formula	symmetry	case	method	result
GaAlN2	R3m	+3% biaxial strain in the (0001) plane, other dimensions held	LDA	lowest optical phonon at the zone centre (negative if imaginary) 183.4 cm⁻¹
MoWTe4	-	freestanding sheet, under an in-plane biaxial strain of +0.75%	LDA	lowest optical phonon at the zone centre (negative if imaginary) 73.40 cm⁻¹
bct C	I4/mmm	-	GFN1-xTB (tight binding)	lowest optical phonon at the zone centre (negative if imaginary) 758.3 cm⁻¹
YSc2N3	C2/m	+1.5% biaxial strain in the (001) plane	PBE	lowest optical phonon at the zone centre (negative if imaginary) 123.2 cm⁻¹
PdCu2Sn	P-6m2	-	PET-OMat-S (machine-learned potential)	lowest optical phonon at the zone centre (negative if imaginary) 82.73 cm⁻¹
CsAgO	Cmcm	on the lattice of CsAuO	PBEsol	lowest optical phonon at the zone centre (negative if imaginary) -25.82 cm⁻¹; mean electronic relative permittivity 3.599
InGaSSe	P3m1	+1.2% (0001) biaxial strain	PBE+D3(BJ)	lowest optical phonon at the zone centre (negative if imaginary) 21.74 cm⁻¹
NiTa2	Fm-3m	-	EAM (force field)	lowest optical phonon at the zone centre (negative if imaginary) 132.8 cm⁻¹
VMoS5	I4mm	-	PET-OMAD-S (machine-learned potential)	lowest optical phonon at the zone centre (negative if imaginary) -29.06 cm⁻¹
AlN	P63/mmc	+1.5% uniaxial strain along [11-20], other dimensions held	PBE	lowest optical phonon at the zone centre (negative if imaginary) 153.8 cm⁻¹
Nb2CN	Pmm2	-	SevenNet-l3i5 (machine-learned potential)	lowest optical phonon at the zone centre (negative if imaginary) 145.6 cm⁻¹
Ag3Zn3CdSn	Pmm2	-	SevenNet-0 (machine-learned potential)	lowest optical phonon at the zone centre (negative if imaginary) 18.14 cm⁻¹